First-principles data

W(CH3)6 on Si-terminated tetragonal WSi2(112) in the presence of preadsorbed iodine (4.8 × 10¹⁴ atoms/cm²) (slab cell with a surface area of 1.24 nm²) was studied in rev-vdW-DF2, where its longest intra-adsorbate W-C bond length equals 2.19 angstrom.